Computed values

Compound  Case  Functional  Remark  I 3d5/2 core-electron binding energy shift (ΔCEBE) relative to I bound to Hf in an isolated HfI4 molecule [eV]
fluorinated m-HfO2(-111) at a coverage of 18.3 F atoms nm⁻²  I atom (bonded to Hf, and to Hf of the surface) of intact adsorbed HfI4, surface concentration Γ = 0.76 nm⁻²  PBEsol ΔSCF on r2SCAN+rVV10 geometries  not checked against measurements; the surface is metastable, as it has a lower form; at best metastable, as a reacted form is lower; a bond of the surface opens  -0.88